Computed values

compound, space group, case, theory, remark, ε(0)
Al3As2Sb, P6_3mc, -, GGA-PBEsol, doubtful, 12.3
CsBiS2, R3m, -, GGA-PBEsol, -, 35.2
NaLuO2, P6_3/mmc, at p = 4 GPa, N12, -, 12.8
chalcopyrite MgSiAs2, I-42d, at 2 GPa, r2SCAN+D3(BJ)-ATM, -, 10.5